Simulation summary

GGA-PBEsol predicts that a (100)-oriented orthorhombic CuSe2 surface (film 7.4 angstroms in thickness) has a surface energy of 0.6 J/m². GGA-PBEsol gives a neutral lithium-site vacancy (site 2 of 6) in Li11Mg (P-6m2, hexagonal) (cell size N_atoms = 48) a mean outward shift of the defect site's first shell of neighbours of 0.017 Å and a largest shift of a host atom of 0.951 Å.